First-principles data

gaseous TeH(NHMe)⁻, doublet, in loosely held pieces, anion of: hydrido(methylamido)tellurium | ωB97X-D3(BJ) | shortest Te-H distance: 1.661 Å | Te-N distance: 3.833 Å